{"compound": "zinc-blende CdTe", "method": "r²SCAN with spin-orbit coupling", "spin-orbit split-off energy Δ_SO (r2SCAN) [eV]": 0.834, "r2SCAN spin splitting at the valence band maximum [meV]": 0.000, "CB-edge spin splitting Δ_c from r2SCAN [meV]": 0.000, "coefficient of the k-linear term in the conduction-band-edge spin splitting calculated with r2SCAN [eV Å]": 0.00, "Rashba character of the spin texture around the conduction band minimum in r²SCAN [%]": 0.00}
{"compound": "LaNiIn4", "space_group": "Cmcm", "method": "r2SCAN", "formation enthalpy [eV/atom]": -0.49}